the reaction Ru(acac)2(CO)2* → Ru(acac)2(CO)* + CO* on Ru(10-15) precovered with 5.9 O per nm², 1.69 nm² cell, acac: acetylacetonate by rev-vdW-DF2 (remark: this method missed its lab check on clean surfaces' barriers; the layer rearranges into a higher form than its reference, and a lower one may exist; the search may have missed a lower arrangement of the layer) -> activation barrier from the adsorbed reactant 0.13 eV
the reaction Mo(cyclo[CCHCHCHCH])* → Mo* + cyclo[CCHCHCHCH]* on Si-terminated hexagonal MoSi2(10-11) by rev-vdW-DF2 (remark: this method missed its lab check; DFT didn't follow the whole path) -> activation barrier from the adsorbed reactant 2.15 eV
the reaction Pt(CH3)2(Cp)* → Pt(CH3)2* + (Cp)* on Pt(111) by RPBE//rev-vdW-DF2 (remark: an adsorbate's ring lies on the surface, and has nearly left its metal) -> activation barrier from the adsorbed reactant 0.35 eV
the reaction AlI3* → AlI2* + I* on Al/Co-terminated CoAl(110) precovered with 3.3 PF3 per nm², 0.91 nm² cell by RPBE//rev-vdW-DF2 (remark: an adsorbed state may be short-lived; the layer rearranges into a higher form than its reference, and a lower one may exist) -> activation barrier from the adsorbed reactant 0.59 eV
reaction CHOH* → HCO* + H* on Al-terminated D023-ZrAl3(110) by rev-vdW-DF2 (remark: this method missed its lab check) -> activation barrier from the adsorbed reactant 0.60 eV
surface reaction OCHC(C)CHO_ads → CCCHO_ads + HCO_ads over Ir(100) by optB88-vdW//rev-vdW-DF2 (remark: the same calculation in rev-vdW-DF2 missed its lab check) -> activation barrier from the adsorbed reactant 1.12 eV
dissociation of adsorbed AlHI into AlH* and I* on Al-terminated NiAl(100) by RPBE//rev-vdW-DF2 -> activation barrier from the adsorbed reactant 0.44 eV
reaction Rh(EtCp)(cod)* → Rh(cod)* + (EtCp)* on Rh(100), cod: 1,5-cyclooctadiene by r2SCAN+rVV10//rev-vdW-DF2 (remark: the same calculation in rev-vdW-DF2 missed its lab check; an adsorbed state has a lower form, perhaps behind a barrier; only an estimate, as no saddle converged) -> activation barrier from the adsorbed reactant 0.27 eV
decomposition of chemisorbed or physisorbed SiFI2 to surface-bound SiFI and I on Si/Ti-terminated Ti5Si3(0001) by optB88-vdW//rev-vdW-DF2 (remark: the same calculation in rev-vdW-DF2 missed its lab check; the program warned about an electronic state; the barrier may be far too high, as the path may not begin at the reactant's lowest pose) -> activation barrier from the adsorbed reactant 0.68 eV
reaction MoO2(acac)2* → MoO2(acac)* + acac* on Mo(110) precovered with 4.6 O per nm², 1.75 nm² cell, acac: acetylacetonate by rev-vdW-DF2 (remark: this method missed its lab check on clean surfaces' barriers; DFT didn't follow the whole path; further bonds break past the saddle) -> activation barrier from the adsorbed reactant 0.95 eV, energy of the transition state relative to the gas-phase reactant -4.57 eV, energy of the transition state less that on the clean surface, both relative to the gas 1.39 eV
reaction Si2Cl6* → 2 SiCl3* on Si-terminated CoSi2(111) precovered with 1.3 iPr-amd per nm², 1.49 nm² cell, iPr-amd: N,N'-diisopropylacetamidinate by rev-vdW-DF2 (remark: this method missed its lab check on clean surfaces' barriers; only an estimate, as no saddle converged) -> activation barrier from the adsorbed reactant 1.97 eV, energy of the transition state relative to the gas-phase reactant 1.45 eV
the reaction Ti(CH2)(CH3)Cp2* → Ti(CH3)Cp2* + CH2* on Si/Ti-terminated C54-TiSi2(131) (axes a < b < c) by r2SCAN+rVV10//rev-vdW-DF2 (remark: the same calculation in rev-vdW-DF2 missed its lab check; an adsorbate's ring lies on the surface, and has nearly left its metal; a lower path, on which other bonds change too, may exist) -> activation barrier from the adsorbed reactant 1.11 eV
decomposition of chemisorbed or physisorbed CHOH to surface-bound HCO and H on Hf/N-terminated HfN(100) by RPBE//rev-vdW-DF2 -> activation barrier from the adsorbed reactant 0.65 eV
reaction NiCp(NO)* → Ni(cyclo[CCHCHCHCH])(NO)* + H* on Ni/Si-terminated NiSi(111) precovered with 1.9 (Cp) per nm², slab area 1.54 × 10⁻¹⁴ cm² per cell by optB88-vdW//rev-vdW-DF2 (remark: the same calculation in rev-vdW-DF2 missed its lab check on clean surfaces' barriers) -> activation barrier from the adsorbed reactant 1.47 eV, energy of the transition state relative to the gas-phase reactant -1.31 eV
Si2Cl6* → 2 SiCl3* over Cl-covered, Si-terminated NbSi2(10-12) at an Cl density of 7.8 nm⁻², slab area 1.53 × 10⁻¹⁴ cm² per cell by r2SCAN+rVV10//rev-vdW-DF2 (remark: the same calculation in rev-vdW-DF2 missed its lab check on clean surfaces' barriers; the surface itself rearranges; the layer rearranges into a lower form than its reference; counts from the reactant's rearranged layer; the top may be too high, as its layer is in a higher form than the reactant's; only an estimate, as no saddle converged) -> activation barrier from the adsorbed reactant 5.08 eV
reaction Ru(chd)(CO)3* → Ru(cyclo[CH2CHCHCHCHCH])(CO)3* + H* on Al-terminated RuAl(100) precovered with 16.1 H per nm², 1.61 nm² cell, chd: 1,3-cyclohexadiene by r2SCAN+rVV10//rev-vdW-DF2 (remark: the same calculation in rev-vdW-DF2 missed its lab check on clean surfaces' barriers) -> activation barrier from the adsorbed reactant 1.05 eV
the reaction CoCp2* → Co(Cp)* + (Cp)* on Co/Si-terminated CoSi(100) precovered with 10.2 H per nm², 1.56 nm² cell by RPBE//rev-vdW-DF2 (remark: includes a transfer of charge that depends on the cell, and is probably overstated; a lower path may have been missed; DFT didn't follow the whole path) -> activation barrier from the adsorbed reactant 1.71 eV
adsorbed CHCC splitting into adsorbed CH and C2 on the η2-CuAl(001) slab (Al/Cu-terminated, axes b < c < a) by RPBE//rev-vdW-DF2 (remark: the surface itself rearranges; a much lower path may exist) -> activation barrier from the adsorbed reactant 2.11 eV
the reaction AlH2(acac)* → AlH(acac)* + H* on Al-terminated Ni2Al3(10-11), acac: acetylacetonate by rev-vdW-DF2 (remark: this method missed its lab check; a bond is so stretched that an adsorbate may be little more than its pieces) -> activation barrier from the adsorbed reactant 0.41 eV
Ni(CH2CHCH2)2* → Ni(CH2CHCH2)(CH2CCH2)* + H* on NiSi2(111), Si-terminated, 2.6 N(CH3)2 nm⁻² precoverage, slab area 1.15 × 10⁻¹⁴ cm² per cell by optB88-vdW//rev-vdW-DF2 (remark: the same calculation in rev-vdW-DF2 missed its lab check on clean surfaces' barriers; the barrier may be too low, as DFT didn't follow the whole path) -> activation barrier from the adsorbed reactant 1.56 eV, energy of the transition state relative to the gas-phase reactant -0.71 eV, energy of the transition state less that on the clean surface, both relative to the gas 0.82 eV
reaction Si3H8* → SiH3SiH2SiH2* + H* on Si-terminated MnP-type RhSi(011) (axes b < a < c) precovered with 12.6 Si per nm², slab area 1.58 × 10⁻¹⁴ cm² per cell by RPBE//rev-vdW-DF2 (remark: the search may have missed a lower arrangement of the layer; the reactant is unbound in this method, so this means little) -> activation barrier from the adsorbed reactant 0.38 eV
the reaction Ta(CH3)(NH)Cl* → Ta(CH3)(NH)* + Cl* on N-terminated ε-TaN(10-11) by optB88-vdW//rev-vdW-DF2 (remark: the same calculation in rev-vdW-DF2 missed its lab check; an earlier saddle may be higher) -> activation barrier from the adsorbed reactant 0.89 eV